optB88-vdW//rev-vdW-DF2 predicts that an adsorbed layer of atomic chlorine on MoSi2(110) (tetragonal phase, Mo/Si-terminated) (surface cell area 1.25 nm²) (remark: not checked against measurements; the surface itself rearranges) has an E_f per adsorbate at 12.0 nm⁻² (average, referenced to Cl2(g)) of -1.46 eV.

optB88-vdW//rev-vdW-DF2 gives BH adsorbed on Ru(10-15) (surface cell area 1.35 nm²) (remark: lies above a mixture of thinner and denser layers in rev-vdW-DF2) a mean formation energy per adsorbate at 8.9 per nm², against BH3(g) and H2(g) of -1.81 eV.

RPBE//rev-vdW-DF2 gives Al(CH3) adsorbed on Rh(111) (surface cell area 1.01 nm²) (remark: not checked against measurements) an E_f per adsorbate at 1.0 nm⁻² (average, referenced to Al(s), CH4(g) and H2(g)) of -0.91 eV, an E_f per adsorbate at 4.0 nm⁻² (average, referenced to Al(s), CH4(g) and H2(g)) of -0.98 eV, an E_f per adsorbate at 6.0 nm⁻² (average, referenced to Al(s), CH4(g) and H2(g)) of -0.94 eV, an E_f per adsorbate at 7.0 nm⁻² (average, referenced to Al(s), CH4(g) and H2(g)) of -0.91 eV, an E_f per adsorbate at 7.9 nm⁻² (average, referenced to Al(s), CH4(g) and H2(g)) of -0.81 eV and an E_f per adsorbate at 8.9 nm⁻² (average, referenced to Al(s), CH4(g) and H2(g)) of -0.68 eV.

RPBE//rev-vdW-DF2 predicts that an adlayer of atomic Ti on Si-terminated C49-TiSi2(021) (axes a < c < b) (1.36 nm² cell) (remark: not checked against measurements; may include the slab's own magnetism) has an E_form per adsorbate (mean, 18.4 nm⁻², μ_Ti = bulk Ti) of -0.06 eV.